a learned potential, harmonic, on a structure that the potential relaxed and DFT didn't predicts that SrCaTiO₄ [I4mm] has a lowest optical phonon at Γ (negative if imaginary) by a learned potential of 69 cm⁻¹, a highest phonon at Γ without the LO shift by a learned potential of 630 cm⁻¹, a lowest phonon among the waves that double the cell (negative if imaginary) by a learned potential of -93 cm⁻¹, a most imaginary phonon (negative, or 0 if there is none) by a learned potential of -93 cm⁻¹ and a top of the phonon spectrum by a learned potential of 878 cm⁻¹.
r²SCAN gives Na2BiAuCl6 [R3] a density of 4.10 g/cm³, an energy above competing phases of 64 meV/atom and a cohesive energy of 2.87 eV/atom.
r²SCAN+rVV10 predicts that calcium diantimonide [P2₁/m] has a net magnetic moment of 0.00 μB/atom.
r²SCAN gives PbAlIO₆ [P312] a formation energy of -1.42 eV/atom.
r²SCAN+rVV10 gives Ag₃InSe₂I₂ [P4̄m2] a hole mass in the heaviest direction of 1.14 mₑ, a holes' distance to the next band at their edge of 0.00 eV, an electrons' least distance to the next band, among the states near their edge of 1.68 eV and a holes' least distance to the next band, among the states near their edge of 0.00 eV.
optB86b-vdW predicts that ordered Sn₀.₅Ge₀.₅F₂ [P2/c] has a volume of 16.8 Å³/atom.
r²SCAN+rVV10 predicts that B1 holmium monoantimonide (remark: 4f levels left out) has a calculated band gap of 0.00 eV.
r²SCAN predicts that TbHgPb [P-62m] has a volume of 26.8 Å³/atom.